Calculated properties

- KBiGeS4 (P21/c), at 300 K: r2SCAN+rVV10 frequency below which heat is carried in 100 nm grains (50%) 28 cm-1, frequency below which heat is carried in 100 nm grains (90%) 143 cm-1
- Rb₃Ce₂YTe₆ (C2/m), T = 300 K: r2SCAN+rVV10 frequency below which heat is carried in 100 nm grains (50%) 48 cm-1, frequency below which heat is carried in 100 nm grains (90%) 85 cm-1